{"formula": "Al4Au3PdSr2", "sg": "P-4m2, No. 115", "xc": "r2SCAN meta-GGA", "colour CIELAB (L*)": 85, "colour CIELAB (a*)": -2, "colour CIELAB (b*)": 2, "colour CIELAB (C*)": 3}
{"formula": "Bi5HfY3", "sg": "P6_3/mcm, No. 193", "xc": "r²SCAN+rVV10", "field gradient Vzz (Y) [×10²¹ V/m²]": 1.86, "field gradient's asymmetry (Y)": 0.55, "field gradient Vzz (Hf) [×10²¹ V/m²]": -18.4, "field gradient's asymmetry (Hf)": 0.00, "quadrupole coupling size (Hf) [MHz]": 1496, "highest NQR line (Hf) [MHz]": 320}
{"formula": "Ca2TiSn2O8", "sg": "C2/m", "xc": "r2SCAN meta-GGA", "electrons per atom (filled shells, Ti 3d)": 1.9, "band centre from the valence band top (filled shells, Ti 3d) [eV]": -2.87, "electrons per atom (filled shells, Sn 5s)": 0.7, "band centre from the valence band top (filled shells, Sn 5s) [eV]": -5.79, "electrons per atom (filled shells, Sn 5p)": 0.9, "band centre from the valence band top (filled shells, Sn 5p) [eV]": -3.33}
{"formula": "HfNbV4", "sg": "F-43m", "xc": "r2SCAN meta-GGA", "states at Fermi level with spin-orbit coupling [per eV per atom]": 1.58, "cohesive energy with spin-orbit coupling [eV/atom]": 5.16}
{"formula": "Ga2ZnPtCa", "sg": "Imm2, No. 44", "xc": "r2SCAN meta-GGA", "plasma frequency [eV]": 5.97, "rms Fermi velocity [×10⁵ m/s]": 7.77, "resistivity times mean free path [×10⁻¹⁶ Ω m²]": 11.3, "lowest plasma frequency [eV]": 5.68, "highest plasma frequency [eV]": 6.25, "resistivity times mean free path along best axis [×10⁻¹⁶ Ω m²]": 9.94}
{"formula": "GaRuHf", "sg": "P-62m, No. 189", "xc": "r2SCAN meta-GGA", "interband ε2 (0.5 eV)": 10, "interband ε2 (0.75 eV)": 8.1, "interband ε2 (1 eV)": 19, "interband ε2 (1.25 eV)": 32, "interband ε2 (1.5 eV)": 25, "interband ε2 (2 eV)": 24}
{"formula": "AlCu3Y2", "sg": "Fmmm, No. 69", "xc": "r2SCAN meta-GGA", "permittivity at 633 nm (ε1)": -12, "permittivity at 633 nm (ε2)": 7.9}
{"formula": "PaHo2K2Se6", "sg": "C2/m, No. 12", "xc": "r²SCAN+rVV10", "remark": "4f levels left out", "energy above hull [meV/atom]": 13, "density [g/cm³]": 5.42, "net moment without 4f moments [μB per formula unit]": 1, "formation energy with spin-orbit coupling [eV/atom]": -1.914}
{"formula": "MnBeRbS3", "sg": "Cmcm, No. 63", "xc": "r2SCAN meta-GGA", "electron mass (along a) [m_e]": 0.47, "electron mass (along b) [m_e]": 15, "electron mass (along c) [m_e]": 42}
{"formula": "ULi5O5", "sg": "C2/m, No. 12", "xc": "r²SCAN+U shifted to the HSE06 gap", "refractive index at long wavelengths": 1.82, "electronic permittivity": 3.30, "refractive index at 589 nm": 1.85, "birefringence at long wavelengths": 0.031, "birefringence at 589 nm": 0.032, "Abbe number": 36}
{"formula": "RhAt3", "sg": "C2/m, No. 12", "xc": "r²SCAN+rVV10", "electron mass (at 20° from the normal to the ab plane) [m_e]": 0.39, "electron mass (at 20° from a) [m_e]": 1.1, "electron mass (along b) [m_e]": 1.3}
{"formula": "BaAl2P2", "sg": "P21/c", "xc": "r2SCAN meta-GGA", "energy of formation [eV/atom]": -0.91}
{"formula": "WTe2", "sg": "C2/m", "xc": "r²SCAN+rVV10", "reflectance (450 nm) [%]": 41, "reflectance (550 nm) [%]": 38, "reflectance (633 nm) [%]": 36, "reflectance (650 nm) [%]": 35}
{"formula": "PtNi2", "sg": "Cmcm, No. 63", "xc": "r2SCAN meta-GGA", "calculated band gap [eV]": 0.00}
{"formula": "EuVP2O8", "sg": "C2/m, No. 12", "xc": "HSE06 hybrid DFT", "calculated band gap [eV]": 0.09}
{"formula": "CdCuCsS2", "sg": "Cmme, No. 67", "xc": "r²SCAN+rVV10", "energy above hull [meV/atom]": 2, "cohesive energy [eV/atom]": 3.36, "density [g/cm³]": 4.71}
{"formula": "Sr2BaCs3Cl9", "sg": "P-3m1, No. 164", "xc": "r²SCAN+rVV10 shifted to the HSE06 gap", "refractive index at 589 nm (across c)": 1.61, "refractive index at 589 nm (along c)": 1.62}
{"formula": "Mg3PbCs4F12", "sg": "R-3m, No. 166", "xc": "r²SCAN with spin–orbit coupling", "valence spin splitting [meV]": 0.00, "valence spin splitting coefficient α [eV Å]": 0.00, "conduction spin splitting [meV]": 0.00, "conduction spin splitting coefficient α [eV Å]": 0.00}
{"formula": "PtNi9Ti2", "sg": "P4/mmm, No. 123", "xc": "r2SCAN meta-GGA", "interband ε2 (0.5 eV)": 58, "interband ε2 (0.75 eV)": 46, "interband ε2 (1 eV)": 57, "interband ε2 (1.25 eV)": 66, "interband ε2 (1.5 eV)": 43, "interband ε2 (2 eV)": 32}
{"formula": "La2CuScS5", "sg": "Cmc21", "xc": "r2SCAN meta-GGA", "volume [Å³/atom]": 21.2}
{"formula": "Ba3Ti3O12B2", "sg": "P-62m, No. 189", "xc": "r2SCAN meta-GGA", "distance to the next valence band [eV]": 0.00}
{"formula": "Rh3CoSc4", "sg": "P4/mmm, No. 123", "xc": "r2SCAN meta-GGA", "field gradient Vzz (Co) [×10²¹ V/m²]": 0.81, "field gradient's asymmetry (Co)": 0.00, "quadrupole coupling size (Co) [MHz]": 8.19, "highest NQR line (Co) [MHz]": 1.76}
{"formula": "Sr3CaV4O12", "sg": "P2/m", "xc": "HSE06 hybrid DFT", "calculated band gap [eV]": 1.51}
{"formula": "La6PdAg5", "sg": "Cmmm", "xc": "r2SCAN meta-GGA", "unscreened plasma energy of free electrons [eV]": 4.30, "least unscreened plasma energy over polarisations [eV]": 4.03, "lowest plasmon [eV]": 10.54, "plasmonic quality −ε1/ε2 at 633 nm": 0.17, "sunlight absorbed by an opaque piece [%]": 42, "daylight through a 10 nm film [%]": 33}